First-principles data

At the rev-vdW-DF2 level, H in a subsurface interstitial site of stepped Ir(211) (weakest-bound H at 9.6 atoms/nm² (7/cell), most stable site at 2.15–4.3 Å depth, others still adsorbed) shows a H height above the topmost atoms of the clean surface of -3.70 Å, a nearest-neighbor H–Ir distance of 1.86 Å, a distance from H to its nearest H neighbor in the adlayer of 5.06 Å and a Bader charge on H of 0.00 e.